crystal  space group  case  theory  remark  ¹¹⁵In isotropic hyperfine constant [MHz]  anisotropic ¹¹⁵In hyperfine interaction constant b (A∥ = a + 2b) [MHz]
bixbyite In2O3  #206  Mg_In–Mg_In center, charge -1, spin 1/2, on the In site with 6 O at a mean 2.18 Å and the In site with 6 O at a mean 2.19 Å, about C1 symmetry, nucleus: In with 6 O at 2.12 to 2.27 Å, 2.27 Å from the atom with the most spin  HSE06  this charge is never the stable one; the isotropic part lacks core polarization  -66.4  -2.83